Calculated properties

## cubic Ti4Ge3C (P-43m)
LDA results
atomic volume: 19.6 Å3/atom